NiSi(010) (clean surface, Pnma indexing, b = shortest axis), surface Ni atom (bonded to 4 Si, and to Cl of the adsorbate; 0.2 Å above the adsorbate-free surface's top heavy atom) beside intact adsorbed InCl3, coverage 0.89 per nm²
functional: r2SCAN on r2SCAN+rVV10 geometries
remark: the thin slab distorts; the surface is metastable, as it has a lower form; partly dissociated, with a bond stretched by over 18%; at best metastable, as a reacted form is lower
ground-state partial charge on Ni from Bader analysis: -0.31 e
final-state partial charge on Ni from Bader analysis, including the charge of the core hole: 0.04 e

Ni_i in amorphous GeO$_{2}$, charge 0, mean over cells
functional: DFT-r2SCAN
remark: a learned potential made the glass
Bader charge of Ni at the start of migration: 1.33 e
total spin moment at the initial state (IS) of the hop: 2 μB
Ni nearest-neighbor distance before migration: 1.86 Å
strain energy of the amorphous host at the initial state of the hop: 5.77 eV

ScAl (Pm$\bar{3}$m), $\mathrm{Ni_{Sc}}$
functional: DFT-r2SCAN
Ni Bader charge: -1.84 e
Ni magnetic moment: 0 μB
relaxation volume: -10.7 Å^3
shortest nickel-aluminum distance: 2.56 Å

titanium disilicide (Cmcm), Ni diffusing by the vacancy mechanism, on Ti's site, paired with a vacancy of Ti, axes a < c < b
functional: DFT-r2SCAN
net Bader charge of the Ni atom in the transition state: -0.89 e
magnetic moment of Ni at the transition state: 0 μB
V$_{rel}$ (saddle point): 10.7 Å^3
shortest Ni–Si separation in the transition-state geometry: 2.11 Å

MoC (P-6m2), Ni migration by the interstitial mechanism
functional: DFT-r2SCAN
net Bader charge of the Ni atom in the transition state: -0.16 e
magnetic moment of Ni at the transition state: 0.31 μB
V$_{rel}$ (saddle point): 13.4 Å^3
shortest Ni–C separation in the transition-state geometry: 2.02 Å
shortest Ni–Mo separation in the transition-state geometry: 2.26 Å

extra Ni atom in porous organosilicate dielectric (SiCOH) with 2 CH3 : 3 Si, charge 0, mean over cells
functional: DFT-r2SCAN
remark: the glass is a bond-switching model
Bader charge of Ni at the start of migration: 0.09 e
total spin moment at the initial state (IS) of the hop: 0.0 μB
Ni nearest-neighbor distance before migration: 1.70 Å
strain energy of the amorphous host at the initial state of the hop: 3.95 eV

Ni_i in amorphous MgSiO$_{3}$, charge 0, mean over cells' lowest sites
functional: DFT-r2SCAN
remark: a learned potential made the glass
q$_{Bader}$(Ni): -0.06 e
total spin moment of the cell: 0.0 μB